{"formula": "Am1 Br2 S2", "sg": "#12", "xc": "HSE06", "theoretical layer band gap [eV]": 0.95}
{"formula": "Cu1 Ni3 Si2 Sr2 (0001)", "sg": "#156", "case": "terminated by half a plane of Sr over Ni and, on the other side, terminated by half a plane of Sr over Cu", "xc": "r2SCAN", "mean surface energy [J/m²]": 1.06, "mean tensile surface stress averaged over directions [N/m]": 0.7}
{"formula": "hexagonal La2O3", "sg": "#164", "case": "V_La–Zr_La pair", "xc": "HSE06", "transition level above valence band (-2/-3) [eV]": 5.06, "transition level below conduction band (-2/-3) [eV]": 0.25}
{"formula": "Au1 Br4 Rb1", "sg": "#14", "case": "excess electron self-trapped as a small polaron", "xc": "r2SCAN+rVV10", "trapping energy [eV]": 0.33, "level below conduction band [eV]": 0.77, "distortion energy [eV]": 0.44, "hopping barrier [eV]": 0.17}
{"formula": "Mg5 Y3 (110)", "sg": "#65", "case": "terminated by half a plane of Mg over YMg", "xc": "r2SCAN", "tensile surface stress averaged over directions [N/m]": 0.4}
{"formula": "Cu1 Mg1 P1 (001)", "sg": "#62", "case": "terminated by Mg over P", "xc": "r2SCAN", "surface energy [J/m2]": 1.09}
{"formula": "B6 Cd1 H12 N4 O10 (010)", "sg": "#43", "case": "terminated by H over N, from the bulk band edges", "xc": "HSE06", "ionization potential [eV]": 7.19}
{"formula": "chalcopyrite GaAlAs2", "sg": "#122", "case": "V_Al center, in the growth environment that most promotes this defect", "xc": "r2SCAN with HSE06 band edges", "remark": "further charges may be stable", "formation energy with Fermi level at valence band top (charge +1) [eV]": 2.54, "formation energy with Fermi level at valence band top (charge 0) [eV]": 3.18, "formation energy with Fermi level at valence band top (charge -1) [eV]": 3.67, "formation energy with Fermi level at valence band top (charge -2) [eV]": 4.43, "formation energy with Fermi level at valence band top (charge -3) [eV]": 5.64}